Calculations on HgAl2O4 in C2/m with an optimally tuned hybrid (PBE-based, with a spin-orbit correction) yield a calculated excess of the least direct gap over the band gap, by the optimally tuned hybrid of 0.02 eV. Calculations on baddeleyite-type NbON with an optimally tuned hybrid (PBE-based, with a spin-orbit correction) yield a calculated excess of the least direct gap over the band gap, by the optimally tuned hybrid of 0.12 eV. With an optimally tuned hybrid (PBE-based, with a spin-orbit correction), we obtain for Na4MoO4(SO4) in F222 a calculated excess of the least direct gap over the band gap, by the optimally tuned hybrid of 0.04 eV. With an optimally tuned hybrid (PBE-based, with a spin-orbit correction), we obtain for LiLuS$_{2}$ in No. 166 a calculated excess of the least direct gap over the band gap, by the optimally tuned hybrid of 1.29 eV.